## W2STe3 in No. 164
rVV10 results
formation energy: -0.14 eV/atom

## RhCo2Pt, slab model of the (100) surface, approx. thickness 7 Å, Al instead of the outermost Co
PBEsol+DMFT results
theoretical energy band gap: 0.00 eV

## HgAl2Te2Se2 in P1
HSE results
directional harmonic mean hole mass ⟨1/m_h*⟩⁻¹: 0.822 mₑ

## Rb2SiF6 in No. 225, (1 1 0)-oriented surface, 11.9 Å thick film
PBEsol+D3(BJ) results
ionization energy: 8.01 eV

## KLi2AcBi2 in No. 164, (11-20)-oriented surface, 9.8 Å thick film
PET-OMat-S (machine-learned potential) results
surface formation energy: 0.44 J/m²

## Ba4CaF10 in No. 87, (1 0 1)-oriented surface, 10.2 Å thick film
HISS+SOC results
EA: 0.90 eV

## spinel MnNi2O4
r²SCAN results
remark: doubtful: two programs disagree under PBEsol
formation energy: -1.44 eV/atom

## HgO in P3221, Bi substituting for Hg, 1 in 12
r2SCAN+rVV10 results
remark: doubtful
theoretical largest energy gap near the Fermi level: 1.085 eV
experimental value: undoped HgO (montroydite, Pnma): band gap = 1.9 eV